h-BN (P63/mmc), N on B's site next to a vacancy of B, at the measured lattice, charge -2, spin 1/2, about C1 symmetry by DD-PBE0 on HSE06 geometries => combined contribution of all boron atoms to the net spin magnetisation 0.19 electrons, combined contribution of all nitrogen atoms to the net spin magnetisation 0.81 electrons
4H-SiC (P6_3mc), complex of a F interstitial and a B atom occupying a C lattice site, polytype 4H, quasicubic (k) C lattice site, defect charge -1, total spin 1/2, point group ≈ Cs by PBEsol on HSE06 geometries (remark: this charge is never the stable one) => combined contribution of all boron atoms to the net spin magnetisation 0.37 electrons, combined contribution of all carbon atoms to the net spin magnetisation 0.27 electrons, combined contribution of all fluorine atoms to the net spin magnetisation 0.10 electrons, combined contribution of all silicon atoms to the net spin magnetisation 0.26 electrons